Simulation summary

Zr$_{2}$ScGe$_{6}$ (P6/mmm) by DFT-PBEsol → mean atomic volume 18.6 Å3/atom
AgPdY$_{2}$ (P4/mmm) by BEEF-vdW → mean atomic volume 23.3 Å3/atom
NbFr$_{2}$SeCl$_{5}$ (I4mm) by PET-MAD-S 1.6 (machine-learned potential) → mean atomic volume 31.8 Å3/atom
Zr2N2O (I4/mmm), +0.8% biaxial strain in the (001) plane by DFT-PBEsol → mean atomic volume 17.7 Å3/atom